DFT results

## Cr2Na2SiSe6 in No. 12
r2SCAN shifted to the HSE06 gap results
refractive index n for 589 nm light polarised almost normal to the a–b plane: 2.74
refractive index nb at 589 nm: 3.50
RI at 589 nm (vibration direction 3° from a): 3.56